Calculated properties

Q: What does HSE give for F at the O position neighboring Li at the Be position in bromellite (BeO) (in its lowest form at each charge) (remark: not checked against measurements)?
A: The formation energy relative to the unstrained crystal at -1.5% hydrostatic volume strain, defect charge 0 is 110 meV, the formation energy relative to the unstrained crystal at +1.5% hydrostatic volume strain, defect charge 0 is -112 meV, the change in defect formation energy at -2% biaxial strain in the (001) plane for charge state 0 is 239 meV, the change in defect formation energy at +2% biaxial strain in the (001) plane for charge state 0 is -270 meV, the change in defect formation energy at -1% strain under uniaxial stress along [100] for charge state 0, most favorable orientation is 43 meV and the change in defect formation energy at +1% strain under uniaxial stress along [100] for charge state 0, most favorable orientation is -57 meV.

Q: What does HSE give for Sc at the Zr position neighboring Ta at the Zr position in m-ZrO2 (in its lowest form at each charge) (remark: not checked against measurements)?
A: The formation energy relative to the unstrained crystal at -1.5% hydrostatic volume strain, defect charge 0 is -81 meV, the formation energy relative to the unstrained crystal at +1.5% hydrostatic volume strain, defect charge 0 is 81 meV, the change in defect formation energy at -2% biaxial strain in the (001) plane for charge state 0 is -190 meV, the change in defect formation energy at +2% biaxial strain in the (001) plane for charge state 0 is 154 meV, the formation energy relative to the unstrained crystal at -1% strain under [100] uniaxial stress, defect charge 0 is -23 meV and the formation energy relative to the unstrained crystal at +1% strain under [100] uniaxial stress, defect charge 0 is 25 meV.

Q: What does HSE give for Ga on Ge's site next to a vacancy of O in rutile GeO2 (P42/mnm) (in its lowest form at each charge) (remark: not checked against measurements)?
A: The hydrostatic strain-induced shift in formation energy for charge state q = +1 at ΔV/V = -1.5%, with EF at the valence band maximum is 88 meV, the hydrostatic strain-induced shift in formation energy for charge state q = +1 at ΔV/V = +1.5%, with EF at the valence band maximum is -98 meV, the strain-induced shift in formation energy under -2% in-plane biaxial strain on (001), q = +1, EF = E_VBM is 79 meV, the strain-induced shift in formation energy under +2% in-plane biaxial strain on (001), q = +1, EF = E_VBM is -170 meV, the change in defect formation energy at -1% strain under uniaxial stress along [100], charge state +1, Fermi level at the VBM is 7 meV and the change in defect formation energy at +1% strain under uniaxial stress along [100], charge state +1, Fermi level at the VBM is -26 meV.

Q: What does HSE give for Al on Mg's site next to F on O's site in MgO (Fm-3m) (in its lowest form at each charge) (remark: the pair may not be bound; not checked against measurements)?
A: The hydrostatic strain-induced shift in formation energy for charge state q = +2 at ΔV/V = -1.5%, with EF at the valence band maximum is 17 meV, the hydrostatic strain-induced shift in formation energy for charge state q = +2 at ΔV/V = +1.5%, with EF at the valence band maximum is -18 meV, the E_f(ε) − E_f(0) for charge state q = +2 with EF at the VBM, biaxial strain ε = -2% in the (001) plane, most favorable orientation is 74 meV, the E_f(ε) − E_f(0) for charge state q = +2 with EF at the VBM, biaxial strain ε = +2% in the (001) plane, most favorable orientation is -18 meV, the ΔE_form (-1% strain, uniaxial stress ∥ [110], q = +2, EF at VBM, most stable orientation) is 62 meV and the ΔE_form (+1% strain, uniaxial stress ∥ [110], q = +2, EF at VBM, most stable orientation) is 77 meV.

Q: What does HSE give for Mg on Hf's site next to Ta on Hf's site in HfZrO4 (Pc) (an ordered alloy, in its lowest form at each charge) (remark: the supercell may bias an open shell's anisotropy; not checked against measurements)?
A: The hydrostatic strain-induced shift in formation energy for charge state q = -2 at ΔV/V = -1.5%, with EF at the valence band maximum is 16 meV, the hydrostatic strain-induced shift in formation energy for charge state q = -2 at ΔV/V = +1.5%, with EF at the valence band maximum is -18 meV, the strain-induced shift in formation energy under -2% in-plane biaxial strain on (001), q = -2, EF = E_VBM is -89 meV, the strain-induced shift in formation energy under +2% in-plane biaxial strain on (001), q = -2, EF = E_VBM is -17 meV, the change in defect formation energy at -1% strain under uniaxial stress along [100], charge state -2, Fermi level at the VBM is -53 meV and the change in defect formation energy at +1% strain under uniaxial stress along [100], charge state -2, Fermi level at the VBM is 40 meV.

Task: estimate the HSE result for Mg at the Sc position neighboring an O vacancy in cubic Sc2O3 (Ia-3, no. 206) (in its lowest form at each charge) (remark: not checked against measurements).
Answer: hydrostatic strain-induced shift in formation energy for charge state q = -1 at ΔV/V = -1.5%, with EF at the valence band maximum -15 meV, hydrostatic strain-induced shift in formation energy for charge state q = -1 at ΔV/V = +1.5%, with EF at the valence band maximum 4 meV, E_f(ε) − E_f(0) for charge state q = -1 with EF at the VBM, biaxial strain ε = -2% in the (001) plane, most favorable orientation -137 meV, E_f(ε) − E_f(0) for charge state q = -1 with EF at the VBM, biaxial strain ε = +2% in the (001) plane, most favorable orientation -120 meV, ΔE_form (-1% strain, uniaxial stress ∥ [110], q = -1, EF at VBM, most stable orientation) -30 meV and ΔE_form (+1% strain, uniaxial stress ∥ [110], q = -1, EF at VBM, most stable orientation) -26 meV

Task: estimate the HSE result for Cd at the Ga position neighboring Cd at the Ga position in wurtzite GaN (P63mc, no. 186) (in its lowest form at each charge) (remark: not checked against measurements).
Answer: hydrostatic strain-induced shift in formation energy for charge state q = -1 at ΔV/V = -1.5%, with EF at the valence band maximum 320 meV, hydrostatic strain-induced shift in formation energy for charge state q = -1 at ΔV/V = +1.5%, with EF at the valence band maximum -314 meV, strain-induced shift in formation energy under -2% in-plane biaxial strain on (001), q = -1, EF = E_VBM 630 meV, strain-induced shift in formation energy under +2% in-plane biaxial strain on (001), q = -1, EF = E_VBM -820 meV, ΔE_form (-1% strain, uniaxial stress ∥ [100], q = -1, EF at VBM, most stable orientation) 66 meV and ΔE_form (+1% strain, uniaxial stress ∥ [100], q = -1, EF at VBM, most stable orientation) -160 meV

Q: What does HSE give for Ga at the Al position neighboring Y at the Al position in corundum (Al2O3) (in its lowest form at each charge) (remark: not checked against measurements)?
A: The hydrostatic strain-induced shift in formation energy for charge state q = -2 at ΔV/V = -1.5%, with EF at the valence band maximum is 733 meV, the hydrostatic strain-induced shift in formation energy for charge state q = -2 at ΔV/V = +1.5%, with EF at the valence band maximum is -719 meV, the strain-induced shift in formation energy under -2% in-plane biaxial strain on (001), q = -2, EF = E_VBM is 1594 meV, the strain-induced shift in formation energy under +2% in-plane biaxial strain on (001), q = -2, EF = E_VBM is -2030 meV, the ΔE_form (-1% strain, uniaxial stress ∥ [100], q = -2, EF at VBM, most stable orientation) is 275 meV and the ΔE_form (+1% strain, uniaxial stress ∥ [100], q = -2, EF at VBM, most stable orientation) is -360 meV.